First-principles data

r2SCAN predicts that La4CoSnBi (Cmcm) has a unscreened plasma energy of free electrons of 2.32 eV, a least unscreened plasma energy over polarisations of 1.60 eV, a lowest plasmon of 10.93 eV, a sunlight absorbed by an opaque piece of 53 %, a daylight through a 10 nm film of 29 % and a width of hyperbolic range of 0.00 eV.
r²SCAN+U+rVV10 gives KHgMnBr6 (P-31c) an electrons per atom (filled shells, K 3p) of 6.0, a band centre from the Fermi level (filled shells, K 3p) of -12.35 eV, an electrons per atom (filled shells, Hg 5d) of 10, a band centre from the Fermi level (filled shells, Hg 5d) of -5.84 eV, an electrons per atom (filled shells, Mn 3d) of 5.2 and a band centre from the Fermi level (filled shells, Mn 3d) of -3.79 eV.
r2SCAN gives RbCoHfS3 (P21/m) a hole mass (along b) of 1.9 m_e, a hole mass (at 11° from [101]) of 10 m_e and a hole mass (at 7° from [10−1]) of 23 m_e.
r2SCAN predicts that CaCuAl6 (P4/mmm) has an interband ε2 (3 eV) of 25 and an interband ε2 (5 eV) of 4.0.
r2SCAN predicts that silver selenide (Cmcm) has a states at the Fermi level per eV per atom of its element (Ag 4d) of 0.031 and a states at the Fermi level per eV per atom of its element (Se 4p) of 0.21.
r²SCAN+rVV10 predicts that HgSn3SbAs (P21/m) has a nearest neighbours (Sn–As) of 2.82 Å, a nearest neighbours (Hg–Sn) of 2.92 Å and a nearest neighbours (Hg–Sb) of 2.95 Å.
r²SCAN shifted to the HSE06 gap+SOC predicts that KNaPb2Br6 (R3) has a refractive index at long wavelengths of 2.05, an electronic permittivity of 4.21, a refractive index at 589 nm of 2.21, a birefringence at long wavelengths of 0.010, a birefringence at 589 nm of 0.012 and an onset of direct absorption at 1 per μm of 2.48 eV.
r²SCAN+U predicts that LiCuPu2O8 (Cmmm) has a magnetic moment of 0.00 μB/atom.